{"formula": "α-aluminum(III) oxide", "case": "Zr_Al–N_O center, charge +1, spin 1/2, about C1 symmetry, nucleus: Al with 5 O at 1.86 to 2.00 Å and 1 N at 1.91 Å, 1.91 Å from the atom with the most spin", "xc": "PBEsol on HSE06 geometries", "remark": "the isotropic part lacks core polarization", "a_iso(²⁷Al) [MHz]": -18.8, "²⁷Al anisotropic hyperfine constant b (A∥ = a + 2b) [MHz]": 1.04}
{"formula": "wurtzite AlN", "sg": "P63mc", "case": "Ir on Al's site, charge -1, spin 3/2, about C3v symmetry, nucleus: Al with 4 N at 1.84 to 1.91 Å, 3.01 Å from the atom with the most spin, mean of 3 alike", "xc": "DD-PBE0 on HSE06 geometries", "remark": "the isotropic part lacks core polarization", "a_iso(²⁷Al) [MHz]": 3.89, "²⁷Al anisotropic hyperfine constant b (A∥ = a + 2b) [MHz]": 0.56}